Computed values

graphane (CH) in P-3m1, trigonal by r2SCAN+rVV10 => mass density 1.70 g/cm³, energy above the convex hull of competing phases 39 meV per atom, cohesive energy per atom 5.14 eV atom⁻¹
Hf4CsN5 in R-3m, rhombohedral by DFT-r2SCAN => mass density 11.05 g/cm³, energy above the convex hull of competing phases 74 meV per atom, cohesive energy per atom 6.63 eV atom⁻¹, total density of states (TDOS) at EF 0.17 per eV per atom